First-principles data

Ag2MgSnSTe3 (space group Cc); PET-OMAD-S (machine-learned potential) (remark: without LO-TO splitting); top optical phonon 331 cm⁻¹
Eu3Sn2Se2Te3 (space group C2/m); MACE-MPA-0 (machine-learned potential) (remark: without LO-TO splitting); top optical phonon 127 cm⁻¹
Y3InN (space group Pm-3m); PBEsol (remark: without LO-TO splitting); top optical phonon 419 cm⁻¹
K2HfClBr5 (space group I4mm); PET-MAD-S 1.6 (machine-learned potential) (remark: without LO-TO splitting); top optical phonon 299 cm⁻¹
Mo15Sn2Se19 (space group R-3c), -2% biaxial strain in the (0001) plane; PBEsol (remark: without LO-TO splitting); top optical phonon 317 cm⁻¹
Mo4Nb (space group I4/m); PET-OMat-S (machine-learned potential) (remark: without LO-TO splitting); top optical phonon 257 cm⁻¹
In3Ga4BP8 (space group P3m1); PET-OMAD-S (machine-learned potential) (remark: without LO-TO splitting); top optical phonon 675 cm⁻¹
FeCo9Pt2 (space group P3m1); EAM (force field) (remark: without LO-TO splitting); top optical phonon 315 cm⁻¹
NbCoNi2Si5 (space group Imm2); PET-OMat-S (machine-learned potential) (remark: without LO-TO splitting); top optical phonon 378 cm⁻¹
BeO (space group P42/mnm), (001)-plane biaxial strain: -0.5%; PET-OMAD-S+D3(BJ) (machine-learned potential) (remark: without LO-TO splitting); top optical phonon 976 cm⁻¹ [experimental value: unstrained BeO (bromellite, P63mc): highest zone-centre phonon 1097 cm⁻¹ (Raman)]
NaTlAs (space group C2/m); PET-MAD-S 1.6 (machine-learned potential) (remark: without LO-TO splitting); top optical phonon 188 cm⁻¹
Sn2InTe4 (space group P2/m); MACE-MPA-0 (machine-learned potential) (remark: without LO-TO splitting); top optical phonon 133 cm⁻¹